DFT results

compound	space group	method	remark	ΔH_mix relative to KCu2BiCl6 (R-3) and KAg2BiCl6 (R-3) [meV per atom]
KCuAgBiCl6	R3, #146	DFT (PBEsol)	doubtful: the cell and its end members may not have kept one structure	1.103